rutile germanium dioxide (P42/mnm, tetragonal), substitutional Cr impurity at the Ge site (CrGe), charge 0, spin 1, about D2h symmetry, nucleus: Ge with 6 O at 1.88 to 1.92 Å, 3.43 Å from the atom with the most spin, mean of 4 alike; PBEsol on HSE06 geometries (remark: the isotropic part lacks core polarization); a_iso(⁷³Ge) -2.67 MHz; anisotropic ⁷³Ge hyperfine coupling constant b (A∥ = a + 2b) -0.14 MHz
diamond-cubic Ge (Fd-3m), W on Ge's site, at the measured lattice, charge -1, spin 1/2, about D2d symmetry, nucleus: Ge with 4 Ge at 2.45 Å, 4.01 Å from the atom with the most spin, mean of 4 alike; DD-PBE0 on HSE06 geometries (remark: the isotropic part lacks core polarization); a_iso(⁷³Ge) -19.6 MHz; anisotropic ⁷³Ge hyperfine coupling constant b (A∥ = a + 2b) -0.95 MHz
zinc-blende Si0.5Ge0.5, substitutional Ag impurity at the Si site (AgSi), an ordered alloy, charge 0, spin 1/2, about Cs symmetry, nucleus: Ge with 3 Si at 2.36 to 2.38 Å and 1 Ag at 2.47 Å, 4.09 Å from the atom with the most spin; DD-PBE0 on HSE06 geometries (remark: not the lowest state that a search found; not HSE06's ground state; may be spin-contaminated; sensitive to the k-mesh; rough, as it's sensitive to the k-mesh; the isotropic part lacks core polarization); a_iso(⁷³Ge) -24.5 MHz; anisotropic ⁷³Ge hyperfine coupling constant b (A∥ = a + 2b) -5.94 MHz